Computed values

Within r2SCAN meta-GGA, Hf3Mn4P4 in Immm is found to have an elastic constant (C11) of 261 GPa, an elastic constant (C12) of 101 GPa, an elastic constant (C13) of 93.9 GPa, an elastic constant (C22) of 214 GPa, an elastic constant (C23) of 39.9 GPa and an elastic constant (C33) of 295 GPa.